Computed values

Task: estimate the HSE06 hybrid DFT result for MoAg₂TlCl₆ in R3̄, No. 148.
Answer: calculated band gap 3.5 eV

Task: estimate the r2SCAN meta-GGA result for Pd₂RhMo in R3m, No. 160.
Answer: calculated band gap 0.0 eV

Q: What does HSE06 hybrid DFT give for NiLi₃OF₃ in P4/mmm, No. 123?
A: The calculated band gap is 4.6 eV.

Task: estimate the HSE06 hybrid DFT result for AuMnTlCl₆ in C2, No. 5.
Answer: calculated band gap 1.6 eV

Task: estimate the r2SCAN meta-GGA result for MgY₄Se₅ in I4/m, No. 87.
Answer: calculated band gap 0.0 eV

Q: What does HSE06 hybrid DFT give for CuLu₂B₄O₁₀ in P2₁/c, No. 14?
A: The calculated band gap is 3.9 eV.

Q: What does GW (G₀W₀@r2SCAN) give for PtY₂BaO₅ in P4/mbm, No. 127?
A: The calculated band gap is 4.3 eV.

Task: estimate the GW (G₀W₀@r2SCAN) result for FeOCl-type ZrNI.
Answer: calculated band gap 2.8 eV

Q: What does r2SCAN meta-GGA give for YbNp(PO4)2 in C2?
A: The calculated band gap is 0.0 eV.

Q: What does HSE06 hybrid DFT give for FeAcLaN₃ in P2₁/m, No. 11?
A: The calculated band gap is 1.5 eV.

Q: What does HSE06 hybrid DFT give for MgAgPO₄ in P1̄, No. 2?
A: The calculated band gap is 3.6 eV.

Task: estimate the r2SCAN meta-GGA result for Pr2SmN3 in P-3m1 (remark: 4f levels left out).
Answer: calculated band gap 0.1 eV